crystal & space group & theory & density of states within about 0.4 eV of the Fermi level [states/eV per atom] \\
\hline
cubic Pd$_2$Pt$_6$B & Fm-3m, cubic & DFT (r2SCAN) & 1.209 \\